First-principles data

crystal; space group; theory; shear modulus G [GPa]; E [GPa]; expt.
monoclinic NbTeCl3OF4; Cm; r2SCAN+rVV10; 16; 39; -
monoclinic In3Se4; C2/m; DFT (r2SCAN); 10; 26; -
monoclinic Sc2Zr2GeO6(BO3)2; C2; DFT (r2SCAN); 95; 247; -
tsumoite (BiTe); -; r2SCAN+rVV10; 19; 48; -
monoclinic Be2Ge2As3P; C2; DFT (r2SCAN); 61; 147; -
monoclinic HgCdAs2P2; Pc; r2SCAN+rVV10; 26; 67; -
trigonal Ba2Nb3O9; P-3m1; DFT (r2SCAN); 113; 283; -
orthorhombic CaTa2O4; Pbcm; DFT (r2SCAN); 76; 199; -
rhombohedral ZrNbC2; R-3m; DFT (r2SCAN); 198; 477; Zr0.5Nb0.5C (alloy, Fm-3m): Young's modulus = 451 GPa (before irradiation)
rhombohedral AgRhS2; R3m; r2SCAN+rVV10; 32; 87; -
cubic K8Bi3Ta5O24; Pm-3m; DFT (r2SCAN); 115; 282; -
orthorhombic LaAsSe; Pnma; DFT (r2SCAN); 41; 103; -
NiMnF6; R-3; r2SCAN+U; 40; 90; -
Ra3Ba4AcCoHf7O24; P3; DFT (r2SCAN); 83; 211; -
2H-BaNiO3; -; r2SCAN+U; 30; 81; -
monoclinic La4TiV4O15; C2/c; DFT (r2SCAN); 84; 218; -
cubic CaZr3N4; Pm-3m; DFT (r2SCAN); 166; 401; -
tetragonal TiCuAl4; I4/mmm; DFT (PBEsol); 71; 177; -
MgPtF6; R-3; DFT (r2SCAN); 30; 71; -
tetragonal AgCu2Cd2V3O12; I41/a; DFT (r2SCAN); 29; 78; -
hexagonal ordered W0.5Mo0.5O2; P-6m2; r2SCAN+U; 51; 129; -
monoclinic IrSiS; P21/c; r2SCAN+rVV10; 104; 261; -
cubic BaSrZnGe; F-43m; DFT (r2SCAN); 23; 57; -
orthorhombic TlPt3O6; Cmmm; DFT (PBEsol); 71; 190; -